We ran r²SCAN on BaCaPd2 (Amm2) and found that its real part of the dielectric constant at a wavelength of 633 nm is -0.38 and its imaginary permittivity ε″ at 633 nm is 11.
When Li2Pb9(P4O13)2(P2O7)2 (P-1) is calculated with r2SCAN shifted to the HSE06 gap, the zero-frequency electronic refractive index is 1.82, the optical dielectric constant is 3.32, the 589 nm refractive index is 1.85, the optical birefringence (λ → ∞) is 0.016, the birefringence (λ = 589 nm) is 0.018 and the Abbe no. is 41.
We ran r2SCAN+rVV10 on Cl<sub>6</sub>LiSbSn (#149) and found that its magnitude of C<sub>Q</sub>(Cl) is 22.0 MHz and its highest Cl NQR frequency is 11.8 MHz.
When Ca<sub>2</sub>CoPt<sub>3</sub>Si<sub>4</sub> (#115) is calculated with r²SCAN, the K<sub>0</sub> is 131 GPa.